{"formula": "amorphous In-Ga-O with In:Ga = 1:5", "case": "O atom (bonded to 3 Ga; 2.83 Å from the defect) at an O vacancy holding two H (charge +2; as one H on metal and a hydroxyl; the missing O was bonded to 3 Ga; nearest metals Ga at 2.0 Å, Ga at 2.2 Å, Ga at 2.6 Å, Ga at 3.2 Å and Ga at 3.4 Å)", "xc": "r²SCAN", "remark": "not checked against measurements; a learned potential made the glass; without the cell's charged background, about 0.2 eV higher per unit of positive charge; with the core hole its sign may differ", "initial-state O 1s core-level binding energy shift relative to the O average in the defect-free film [eV]": 0.19, "initial-state oxygen 1s core-electron binding energy minus that of the same atom without the defect [eV]": 0.01}
{"formula": "dimerized Si(100) (2×1) fully covered by OH/H pairs, one per dimer, with the OH groups in line along one side of the row", "case": "N atom (in C12H33HfN4; bonded to H, 2 C and Hf) of reacted Hf(NEtMe)4 (turned into C12H33HfN4 (with H from the slab, on O)), at a coverage of 0.42/nm²", "xc": "r²SCAN ΔSCF on r²SCAN+rVV10 geometries", "remark": "its lab check passed, but had no case like this; other products may be lower", "N 1s core ionization energy (relative to the vacuum level of the surface with no adsorbate, calibrated using one experimental peak) [eV]": 404.40}
{"formula": "monoclinic As2Se3", "sg": "P2_1/c, #14", "case": "interstitial chlorine atom", "xc": "HSE06", "remark": "a lower state may be missing; this method missed its lab check", "q_max (stable charge states) [e]": 1, "lowest stable charge state q [e]": -1}
{"formula": "oxygen adatom on the clean InP (110) surface", "case": "surface coverage 0.68 /nm²", "xc": "r²SCAN+rVV10", "sum of the net atomic Bader charges over the adsorbate [e]": -1.43, "vacuum level shift upon adsorption [eV]": 0.25, "unsigned net spin moment of the adsorbate by Hirshfeld population analysis [Bohr magnetons]": 0.00}
{"formula": "isolated neutral Ne–Ta atom pair", "case": "best candidate found for the electronic ground state", "xc": "scalar-relativistic r²SCAN", "ΔE from the lowest to the next-lowest electronic configuration found at R = 2.8 Å [eV]": 0.10, "ΔE from the lowest to the next-lowest electronic configuration found at R = 3 Å [eV]": 0.06}
{"formula": "amorphous oxide with a metal composition of In:Ga:Zn = 1:1:2", "case": "O atom (bonded to 1 In, 1 Ga and 1 Zn; 3.91 Å from the defect) at an O vacancy (charge 0; the missing O was bonded to 1 In, 1 Ga and 1 Zn; nearest metals Ga at 1.4 Å, In at 1.8 Å, Zn at 2.4 Å, Zn at 3.2 Å and Zn at 3.3 Å)", "xc": "r²SCAN", "remark": "not checked against measurements; a learned potential made the glass; with the core hole its sign may differ", "initial-state O 1s core-level binding energy shift relative to the O average in the defect-free film [eV]": -0.31, "initial-state oxygen 1s core-electron binding energy minus that of the same atom without the defect [eV]": -0.05}
{"formula": "gaseous methoxo(methyl)bis(methylcyclopentadienyl)hafnium (Hf(MeCp)2Me(OMe))", "case": "O atom (bonded to C and Hf), isolated gas-phase molecule", "xc": "RPBE ΔSCF on r²SCAN+rVV10 geometries", "remark": "its lab check passed, but lacked some of these elements", "EB(O 1s) (E_vac = 0, calibrated to one experimental line) [eV]": 536.34, "XPS chemical shift of O 1s vs. O bonded to 2 H in H2O(g) [eV]": -3.56}
{"formula": "O2 adsorbate on Rh(111)", "xc": "detailed balance with unit sticking on optB88-vdW//rev-vdW-DF2", "remark": "the same calculation in rev-vdW-DF2 missed its lab check on binding energies; some starts fell apart, so it may be short-lived", "log10 of the desorption rate constant in s⁻¹ at 200 °C": -1.3, "log10 of the desorption rate constant in s⁻¹ at 300 °C": 1.8, "log10 of the desorption rate constant in s⁻¹ at 400 °C": 3.9}
{"formula": "diamond (C)", "case": "substitutional fluorine impurity, charge state +1, free-carrier scattering neglected", "xc": "HSE06 (partly with r²SCAN force constants) + T-matrix and Boltzmann transport", "remark": "the same calculation in r2SCAN missed its lab check on dopants that give free carriers; rough, as it's largely extrapolated to long waves; from a small supercell, whose images affect the defect strongly", "phonon heat conductivity for 1 × 10²¹ defects per cubic centimeter at 300 K [W/(m K)]": 230}
{"formula": "InGaZnO4 in a low-density amorphous state at 5.53 g/cm³", "case": "O atom (bonded to 2 In and 2 Zn at 2.04 to 2.19 Å), defect-free, melt-quenched sample 3", "xc": "r²SCAN", "remark": "such values missed their lab check; a learned potential made the glass", "NQCC C_Q for ¹⁷O [MHz]": 3.03, "asymmetry ηQ of the quadrupole coupling tensor": 0.67}
{"formula": "the gas-phase reaction [BH2(NEt2)]2 → 2 BH2(NEt2)", "xc": "r²SCAN-D4//PBE0-D3(BJ)", "remark": "not checked against measurements", "ΔH_diss at 298 K [kJ mol⁻¹]": 82.4}
{"formula": "H3PO4(aq) + SiF(OH)2(OSiF3)(aq) → SiF3(OP(O)(OH)2)(aq) + SiF(OH)3(aq)", "case": "non-ionized species at 1 mol·L⁻¹ in pure water, solvent not modeled explicitly", "xc": "LC-ωPBE-D3(BJ)/SMD//B3LYP-D4", "remark": "checked against only a few measurements", "Gibbs free energy change for the reaction at 25 °C [kJ mol⁻¹]": 20.3}
{"formula": "silylation channel of the gas-phase Ga(C2H5)3 + SiH4 reaction leading to Ga(C2H5)2(SiH3) + C2H6", "xc": "ωB97M-V//ωB97X-D3(BJ)", "remark": "not checked against measurements", "enthalpy of reaction at 298 K [kJ mol⁻¹]": -30.2, "ΔG_rxn (100 °C, 1 bar) [kJ mol⁻¹]": -38.1, "ΔG_rxn (200 °C, 1 bar) [kJ mol⁻¹]": -40.3, "ΔG_rxn (300 °C, 1 bar) [kJ mol⁻¹]": -42.4, "ΔG_rxn (400 °C, 1 bar) [kJ mol⁻¹]": -44.4}
{"formula": "gaseous SnMe2(NH2)2", "case": "name: diamidodimethyltin", "xc": "binary-encounter-Bethe (BEB) theory on Hartree-Fock orbitals with an ωB97M-V threshold", "remark": "not checked against measurements", "total electron-impact ionization cross section at 10 eV [Å²]": 0.189, "total electron-impact ionization cross section at 12 eV [Å²]": 0.708, "total electron-impact ionization cross section at 15 eV [Å²]": 2.10, "total electron-impact ionization cross section at 20 eV [Å²]": 5.47, "total electron-impact ionization cross section at 30 eV [Å²]": 10.2, "total electron-impact ionization cross section at 50 eV [Å²]": 14.1}
{"formula": "IrAl", "sg": "Pm-3m", "case": "randomly placed Al vacancies, 6.1 per 100 lattice sites, or 12% of the Al sites", "xc": "PBEsol", "closest Al···Al contact [angstrom]": 2.79, "minimum Al–Ir nearest-neighbor distance [angstrom]": 2.46, "closest Ir···Ir contact [angstrom]": 2.48}
{"formula": "TiN(100) (clean surface)", "case": "MoO2Cl2 adsorbed on a full inhibitor layer of acetylacetone (enol) (bound by Hacac → C5H7O2* + ½ H2; 3.4 per nm²), less one molecule per cell,, supercell area 1.78 nm², p_gas = 10 Pa", "xc": "transition-state theory on r²SCAN+rVV10", "remark": "not checked against measurements; it binds more strongly between the inhibitors; the adsorbed precursor is ionized, so this holds only at about one per cell; with estimated vibrations", "log₁₀ of the equilibrium fractional surface coverage of the undissociated molecule at 400 °C, reactions excluded": -4.9}
{"formula": "ionizing electron–RuCl(CO) collision in the gas phase that yields the RuCl cation, a neutral CO fragment and 2 free electrons", "xc": "r²SCAN-D4//ωB97X-D3(BJ)", "remark": "not checked against measurements; a ground state's spin is unsure", "reaction threshold energy from thermochemistry at 0 K [eV]": 10.33}
{"formula": "step CoH(PF3)4* + H* → Co(PF3)4* + H2* on CoSi2(111) with Si termination", "xc": "rev-vdW-DF2", "remark": "this method missed its lab check; probably too high; only an estimate, as no saddle converged", "activation energy relative to the separately adsorbed reactants [eV]": 1.52}
{"formula": "SiH2Cl2 adsorbed on the W(110)(2×1)-O surface with O in threefold hollows at 1/2 ML", "case": "not dissociated, surface concentration 0.88E14 cm-2", "xc": "r²SCAN+rVV10", "remark": "at best metastable, as a reacted form is lower in r2SCAN+rVV10", "shortest adsorbate-surface Cl(ads)···W(surf) contact (non-bonded) [angstrom]": 3.50, "largest Si-Cl bond length change upon adsorption [angstrom]": 0.012, "largest Si-H bond length change upon adsorption [angstrom]": -0.004}
{"formula": "dissociation of adsorbed CH3C(C)CH3 into adsorbed CH3C(C)CH2 and H on Ru(10-11)", "xc": "harmonic transition-state theory on r²SCAN+rVV10//rev-vdW-DF2", "remark": "the same calculation in rev-vdW-DF2 missed its lab check on barriers", "base-10 logarithm of the forward reaction rate constant in s⁻¹ at 200 °C": 11.0, "base-10 logarithm of the forward reaction rate constant in s⁻¹ at 300 °C": 11.2, "base-10 logarithm of the forward reaction rate constant in s⁻¹ at 400 °C": 11.4, "log10 of the reverse reaction rate per site in s⁻¹ at unit coverages and 300 °C": 4.9}
{"formula": "Ge", "sg": "Fd-3m, #227", "case": "intrinsic stacking fault on (111), εxx = εyy = −2% with x and y in the plane, one per 46 Å in a periodic cell", "xc": "HSE06 on r²SCAN geometries", "remark": "not checked against measurements", "computed Eg without the fault [eV]": 0.692}
{"formula": "bare Cu(111)", "case": "RuO4 adsorbed on a full inhibitor layer of CF3COOH (bound by CF3COOH → C2O2F3* + ½ H2; 6.1 per nm²), 1.48 nm² cell", "xc": "rev-vdW-DF2//r²SCAN+rVV10", "remark": "not checked against measurements; it binds more strongly between the inhibitors", "adsorption energy for molecular (undissociated) adsorption, negative if favorable [eV]": -0.20}
{"formula": "gas-phase dissociation Ru(CO)2(CNMe) → Ru(CO)2 + CNMe", "case": "CNMe: methyl isocyanide", "xc": "PBE0-D3(BJ)//ωB97X-D3(BJ)", "remark": "not checked against measurements", "energy required to break the bond at T = 0 K [eV]": 1.96}
{"formula": "OH-terminated amorphous SiO2 (4.1 OH nm⁻²)", "case": "reaction O-H* + RuO4 → O-RuO3(OH)* at a full inhibitor layer of benzotriazole (bound by benzotriazole + OH* → C6H4N3* + H2O; 2.1 per nm²), less one molecule per cell,, supercell area 1.45 nm², p_gas = 10 Pa", "xc": "transition-state theory on rev-vdW-DF2//r²SCAN+rVV10", "remark": "not checked against measurements; one patch of a glass that a learned potential made; the product can fall back, so it assumes a further step that takes 1 s; the reference layer relaxed to a lower form; the slab has a lower form; with estimated vibrations", "common logarithm of the net per-site reaction rate in s⁻¹ at 150 °C, competition from other reactions ignored": -21.1, "common logarithm of the net per-site reaction rate in s⁻¹ at 250 °C, competition from other reactions ignored": -19.4, "common logarithm of the net per-site reaction rate in s⁻¹ at 350 °C, competition from other reactions ignored": -18.2}
{"formula": "charge-compensated Y/Ce co-doped polar orthorhombic ZrO2 (Pca2_1) with Y on 12.5% and Ce on 6.25% of cation sites and vacancies on 3.12% of O sites", "case": "fully relaxed Zr26Y4Ce2O62 supercell, one special quasi-random structure", "xc": "r²SCAN+rVV10", "remark": "the polar phase is strongly distorted", "effective coordination number around O": 3.4, "average length of bonds to O [angstrom]": 2.165}
{"formula": "ZrAu4", "sg": "Pnma", "case": "r2SCAN structure, axes b < a < c", "xc": "LAK", "specific Sharvin conductance, (111) plane [×10¹⁵ S/m²]": 0.371}
{"formula": "Ir", "sg": "Fm-3m, #225", "case": "open step along [11-2] on the (111) surface, one atomic layer in height, derived from (243) without reconstruction, steps separated by terraces of width 8.1 Å", "xc": "RPBE on rescaled PBEsol geometries", "remark": "such dipoles came out smaller than the few measured ones", "step dipole per period along the edge (positive values lower the work function) [D]": 0.348}
{"formula": "monoclinic ZrO2", "case": "lithium-on-zirconium substitution, N↑ − N↓ equivalent to 1 μB at q = -2 and 0 μB at q = -3", "xc": "HSE06", "remark": "one charge is never the lowest (negative U); such values missed their lab check", "effective phonon energy at charge -2, -2/-3 configuration coordinate [meV]": 39, "structural relaxation energy of the q = -3 state from the atomic positions of the q = -2 state [eV]": 1.53, "Huang–Rhys factor S for relaxation in charge state -3 from the geometry of charge state -2": 31, "effective phonon energy at charge -3, -2/-3 configuration coordinate [meV]": 45, "spectral width of the emission at T = 0 K (e⁻ capture, initial q = -2) [eV]": 0.63}
{"formula": "hexagonal Pd2Si", "xc": "RPBE", "remark": "not checked against measurements", "SF, summed over both spins [Å⁻²]": 16.4, "average Fermi velocity [×10⁵ m/s]": 7.31, "density of states at the Fermi level [states/(eV atom)]": 0.213}
{"formula": "calcium- and zirconium-codoped wurtzite AlN, with 8.33% and 8.33% of cation sites occupied, respectively", "case": "(0001) film, εxx = εyy = -1%, single SQS cell (Al40Ca4Zr4N48), single ferroelectric domain", "xc": "r²SCAN+rVV10", "remark": "this method missed its lab check", "effective d33 of a film clamped by its substrate, along the film normal [pm/V]": 4.82}
{"formula": "monoclinic (P21/c) ZrO2 with In on 6.25% of the cation sites and Nb on 6.25% of the cation sites", "case": "stress-free, one quasi-random Zr28In2Nb2O64 cell", "xc": "PBEsol", "remark": "not checked against measurements", "shortest axis of the pseudocubic unit cell [angstrom]": 5.120, "median of the three pseudocubic lattice parameters [angstrom]": 5.205, "long-axis lattice parameter of the pseudocubic cell [angstrom]": 5.292}
{"formula": "amorphous In-Ga-O with In:Ga = 1:1", "case": "In atom (bonded to 4 O and 1 H; to 5 O without the defect; 1.96 Å from the defect) at an O vacancy holding one H (charge +1; as H on metal; the missing O was bonded to 3 In; nearest metals In at 2.0 Å, In at 2.1 Å, In at 2.5 Å, Ga at 3.2 Å and In at 3.5 Å)", "xc": "LAK on r²SCAN geometries", "remark": "such values missed their lab check, which had only other elements; a learned potential made the glass; the sign means little, as η is near 1", "¹¹⁵In C_Q [MHz]": 255}